Computed values

crystal  system  theory  remark  result
the gas-phase reaction HCl + cyclo[OSiH2OSiH2OSiH2] → HOSiH2OSiH2OSiH2Cl  second reactant: a molecular model of a siloxane ring of three Si; surface modeled: silica  transition-state theory with Eckart tunneling on PBE0-D3(BJ)//ωB97X-D3(BJ)  not checked against measurements; part of the path wasn't followed, so the barrier may be higher  base-10 logarithm of the limiting high-pressure rate constant k_∞ in cm³ molecule⁻¹ s⁻¹ at 100 °C -23.2; base-10 logarithm of the limiting high-pressure rate constant k_∞ in cm³ molecule⁻¹ s⁻¹ at 200 °C -20.9; base-10 logarithm of the limiting high-pressure rate constant k_∞ in cm³ molecule⁻¹ s⁻¹ at 300 °C -19.4; base-10 logarithm of the limiting high-pressure rate constant k_∞ in cm³ molecule⁻¹ s⁻¹ at 400 °C -18.3
gas-phase proton-transfer reaction ZrCl4 + H2O2 → Zr(OOH)Cl3 + HCl  -  transition-state theory with Eckart tunneling on PW6B95-D3(BJ)//ωB97X-D3(BJ)  the same calculation in ωB97M-V missed its lab check on rates  base-10 logarithm of the limiting high-pressure rate constant k_∞ in cm³ molecule⁻¹ s⁻¹ at 100 °C -14.9; base-10 logarithm of the limiting high-pressure rate constant k_∞ in cm³ molecule⁻¹ s⁻¹ at 200 °C -14.7; base-10 logarithm of the limiting high-pressure rate constant k_∞ in cm³ molecule⁻¹ s⁻¹ at 300 °C -14.5; base-10 logarithm of the limiting high-pressure rate constant k_∞ in cm³ molecule⁻¹ s⁻¹ at 400 °C -14.3
gas-phase ligand exchange Si(CH3)3(N(CH3)2) + BH3 → SiH(CH3)3 + BH2N(CH3)2  -  transition-state theory with Eckart tunneling on CCSD(T)//ωB97X-D3(BJ)  not checked against measurements; overstated, as the saddle lies below the reactants  base-10 logarithm of the limiting high-pressure rate constant k_∞ in cm³ molecule⁻¹ s⁻¹ at 100 °C -11.6; base-10 logarithm of the limiting high-pressure rate constant k_∞ in cm³ molecule⁻¹ s⁻¹ at 200 °C -12.2; base-10 logarithm of the limiting high-pressure rate constant k_∞ in cm³ molecule⁻¹ s⁻¹ at 300 °C -12.6; base-10 logarithm of the limiting high-pressure rate constant k_∞ in cm³ molecule⁻¹ s⁻¹ at 400 °C -12.9
gas-phase reaction Si(CH3)3(N(CH3)2) + HOSiH2OSiH2OH → Si(CH3)3(OSiH2OSiH2OH) + HN(CH3)2  second reactant: a molecular model of a pair of neighbouring silanols; surface modeled: silica  transition-state theory with Eckart tunneling on PBE0-D3(BJ)//ωB97X-D3(BJ)  not checked against measurements; a proton relay through the neighboring OH wasn't searched, and can be far lower; part of the path wasn't followed, so the barrier may be higher  base-10 logarithm of the limiting high-pressure rate constant k_∞ in cm³ molecule⁻¹ s⁻¹ at 100 °C -20.9; base-10 logarithm of the limiting high-pressure rate constant k_∞ in cm³ molecule⁻¹ s⁻¹ at 200 °C -20.2; base-10 logarithm of the limiting high-pressure rate constant k_∞ in cm³ molecule⁻¹ s⁻¹ at 300 °C -19.8; base-10 logarithm of the limiting high-pressure rate constant k_∞ in cm³ molecule⁻¹ s⁻¹ at 400 °C -19.4
gas-phase ligand exchange MoH2Cp2 + AlCl3 → MoH2CpCl + AlCpCl2  -  transition-state theory with Eckart tunneling on PBE0-D3(BJ)//ωB97X-D3(BJ)  not checked against measurements; the pair may be trapped as a complex  base-10 logarithm of the limiting high-pressure rate constant k_∞ in cm³ molecule⁻¹ s⁻¹ at 100 °C -31.4; base-10 logarithm of the limiting high-pressure rate constant k_∞ in cm³ molecule⁻¹ s⁻¹ at 200 °C -26.3; base-10 logarithm of the limiting high-pressure rate constant k_∞ in cm³ molecule⁻¹ s⁻¹ at 300 °C -23.3; base-10 logarithm of the limiting high-pressure rate constant k_∞ in cm³ molecule⁻¹ s⁻¹ at 400 °C -21.9
gas-phase ligand exchange Rh(CH2CHCHCH2)Cp + AlH3 → RhH(CH2CHCHCH2) + AlH2Cp  -  transition-state theory with Eckart tunneling on r²SCAN-D4//ωB97X-D3(BJ)  not checked against measurements; in ωB97M-V at 300 °C it's limited by the products' separation, so only an upper bound; one step's saddle wasn't found in DFT  base-10 logarithm of the limiting high-pressure rate constant k_∞ in cm³ molecule⁻¹ s⁻¹ at 100 °C -28.6; base-10 logarithm of the limiting high-pressure rate constant k_∞ in cm³ molecule⁻¹ s⁻¹ at 200 °C -23.9; base-10 logarithm of the limiting high-pressure rate constant k_∞ in cm³ molecule⁻¹ s⁻¹ at 300 °C -20.9; base-10 logarithm of the limiting high-pressure rate constant k_∞ in cm³ molecule⁻¹ s⁻¹ at 400 °C -18.8
gas-phase protolysis Ir(EtCp)(cod) + HI → Ir(cod)I + EtCpH  EtCpH: 1-ethylcyclopentadiene, cod: 1,5-cyclooctadiene  transition-state theory with Eckart tunneling on r²SCAN-D4//ωB97X-D3(BJ)  the same calculation in ωB97M-V missed its lab check on rates  base-10 logarithm of the limiting high-pressure rate constant k_∞ in cm³ molecule⁻¹ s⁻¹ at 100 °C -20.5; base-10 logarithm of the limiting high-pressure rate constant k_∞ in cm³ molecule⁻¹ s⁻¹ at 200 °C -19.2; base-10 logarithm of the limiting high-pressure rate constant k_∞ in cm³ molecule⁻¹ s⁻¹ at 300 °C -18.3; base-10 logarithm of the limiting high-pressure rate constant k_∞ in cm³ molecule⁻¹ s⁻¹ at 400 °C -17.6
the gas-phase oxidative addition MoCp2 + H2 → MoH2Cp2  -  transition-state theory with Eckart tunneling on r²SCAN-D4//ωB97X-D3(BJ)  the same calculation in ωB97M-V missed its lab check on rates; needs a change of spin, so may be far slower; may be far slower at low pressure; a path in another spin may be far faster  log₁₀ k_∞ at 100 °C (triplet PES, k_∞ in cm³ molec⁻¹ s⁻¹) -21.2; log₁₀ k_∞ at 200 °C (triplet PES, k_∞ in cm³ molec⁻¹ s⁻¹) -19.0; log₁₀ k_∞ at 300 °C (triplet PES, k_∞ in cm³ molec⁻¹ s⁻¹) -17.6; log₁₀ k_∞ at 400 °C (triplet PES, k_∞ in cm³ molec⁻¹ s⁻¹) -16.6
the gas-phase reaction HfCpCl3 + cyclo[OSiH2OSiH2OSiH2] → Hf(OSiH2OSiH2OSiH2(cyclo[CHCHCHCHCH]))Cl3  second reactant: a molecular model of a siloxane ring of three Si; surface modeled: silica  transition-state theory with Eckart tunneling on PBE0-D3(BJ)//ωB97X-D3(BJ)  not checked against measurements  base-10 logarithm of the limiting high-pressure rate constant k_∞ in cm³ molecule⁻¹ s⁻¹ at 100 °C -40.9; base-10 logarithm of the limiting high-pressure rate constant k_∞ in cm³ molecule⁻¹ s⁻¹ at 200 °C -35.7; base-10 logarithm of the limiting high-pressure rate constant k_∞ in cm³ molecule⁻¹ s⁻¹ at 300 °C -32.2; base-10 logarithm of the limiting high-pressure rate constant k_∞ in cm³ molecule⁻¹ s⁻¹ at 400 °C -29.7
gas-phase abstraction Mo(PhEt)2 + H → Mo(cyclo[C(CH2CH2)CHCHCHCHCH])(PhEt) + H2  PhEt: ethylbenzene  transition-state theory with Eckart tunneling on ωB97M-V//ωB97X-D3(BJ)  not checked against measurements  base-10 logarithm of the limiting high-pressure rate constant k_∞ in cm³ molecule⁻¹ s⁻¹ at 100 °C -16.6; base-10 logarithm of the limiting high-pressure rate constant k_∞ in cm³ molecule⁻¹ s⁻¹ at 200 °C -15.4; base-10 logarithm of the limiting high-pressure rate constant k_∞ in cm³ molecule⁻¹ s⁻¹ at 300 °C -14.5; base-10 logarithm of the limiting high-pressure rate constant k_∞ in cm³ molecule⁻¹ s⁻¹ at 400 °C -13.8
gas-phase reaction Mo(CO)5 + Si(OH)(CH3)(OSiH3)2 → MoH(OSi(CH3)(OSiH3)2)(CO)5  second reactant: a molecular model of a silanol beside a methyl; surface modeled: a low-k organosilicate  transition-state theory with Eckart tunneling on PBE0-D3(BJ)//ωB97X-D3(BJ)  not checked against measurements  base-10 logarithm of the limiting high-pressure rate constant k_∞ in cm³ molecule⁻¹ s⁻¹ at 100 °C -26.4; base-10 logarithm of the limiting high-pressure rate constant k_∞ in cm³ molecule⁻¹ s⁻¹ at 200 °C -24.4; base-10 logarithm of the limiting high-pressure rate constant k_∞ in cm³ molecule⁻¹ s⁻¹ at 300 °C -23.0; base-10 logarithm of the limiting high-pressure rate constant k_∞ in cm³ molecule⁻¹ s⁻¹ at 400 °C -22.0
abstraction In(CH3)3(g) + Cl(g) → In(CH2)(CH3)2(g) + HCl(g)  -  transition-state theory with Eckart tunneling on PBE0-D3(BJ)//ωB97X-D3(BJ)  overstated, as the saddle lies below the reactants; the pair may be trapped as a complex  base-10 logarithm of the limiting high-pressure rate constant k_∞ in cm³ molecule⁻¹ s⁻¹ at 100 °C -9.4; base-10 logarithm of the limiting high-pressure rate constant k_∞ in cm³ molecule⁻¹ s⁻¹ at 200 °C -9.4; base-10 logarithm of the limiting high-pressure rate constant k_∞ in cm³ molecule⁻¹ s⁻¹ at 300 °C -9.4; base-10 logarithm of the limiting high-pressure rate constant k_∞ in cm³ molecule⁻¹ s⁻¹ at 400 °C -9.5
gas-phase oxidative addition Rh(C2H4)Cp + CH4 → RhH(C2H4)(CH3)Cp  -  transition-state theory with Eckart tunneling on PBE0-D3(BJ)//ωB97X-D3(BJ)  the same calculation in ωB97M-V missed its lab check on rates; may be far slower at low pressure  base-10 logarithm of the limiting high-pressure rate constant k_∞ in cm³ molecule⁻¹ s⁻¹ at 100 °C -13.0; base-10 logarithm of the limiting high-pressure rate constant k_∞ in cm³ molecule⁻¹ s⁻¹ at 200 °C -13.0; base-10 logarithm of the limiting high-pressure rate constant k_∞ in cm³ molecule⁻¹ s⁻¹ at 300 °C -12.9; base-10 logarithm of the limiting high-pressure rate constant k_∞ in cm³ molecule⁻¹ s⁻¹ at 400 °C -12.9
ligand redistribution CuCl(g) + SiH(CH3)3(g) → CuH(g) + SiCl(CH3)3(g)  -  transition-state theory with Eckart tunneling on CCSD(T)//ωB97X-D3(BJ)  not checked against measurements; overstated, as the saddle lies below the reactants; the pair may be trapped as a complex; its basis overbinds saddles with such heavy atoms, so the barrier is probably too low  base-10 logarithm of the limiting high-pressure rate constant k_∞ in cm³ molecule⁻¹ s⁻¹ at 100 °C -11.5; base-10 logarithm of the limiting high-pressure rate constant k_∞ in cm³ molecule⁻¹ s⁻¹ at 200 °C -11.8; base-10 logarithm of the limiting high-pressure rate constant k_∞ in cm³ molecule⁻¹ s⁻¹ at 300 °C -12.1; base-10 logarithm of the limiting high-pressure rate constant k_∞ in cm³ molecule⁻¹ s⁻¹ at 400 °C -12.2
gas-phase reaction MoH2Cp2 + SiH3OH → MoH(OSiH3)Cp2 + H2  second reactant: a molecular model of a lone silanol, in its smallest model; surface modeled: silica  transition-state theory with Eckart tunneling on PW6B95-D3(BJ)//ωB97X-D3(BJ)  not checked against measurements  base-10 logarithm of the limiting high-pressure rate constant k_∞ in cm³ molecule⁻¹ s⁻¹ at 100 °C -38.2; base-10 logarithm of the limiting high-pressure rate constant k_∞ in cm³ molecule⁻¹ s⁻¹ at 200 °C -33.1; base-10 logarithm of the limiting high-pressure rate constant k_∞ in cm³ molecule⁻¹ s⁻¹ at 300 °C -29.8; base-10 logarithm of the limiting high-pressure rate constant k_∞ in cm³ molecule⁻¹ s⁻¹ at 400 °C -27.4
abstraction MoO2I2(g) + H(g) → MoO2I(g) + HI(g)  -  transition-state theory with Eckart tunneling on PW6B95-D3(BJ)//ωB97X-D3(BJ)  not checked against measurements; in ωB97M-V at 300 °C it's limited by collisions, so only an upper bound; part of the path wasn't followed, so the barrier may be higher; a far lower saddle may exist; overstated, as the saddle lies below the reactants  base-10 logarithm of the limiting high-pressure rate constant k_∞ in cm³ molecule⁻¹ s⁻¹ at 100 °C -8.7; base-10 logarithm of the limiting high-pressure rate constant k_∞ in cm³ molecule⁻¹ s⁻¹ at 200 °C -8.6; base-10 logarithm of the limiting high-pressure rate constant k_∞ in cm³ molecule⁻¹ s⁻¹ at 300 °C -8.6; base-10 logarithm of the limiting high-pressure rate constant k_∞ in cm³ molecule⁻¹ s⁻¹ at 400 °C -8.5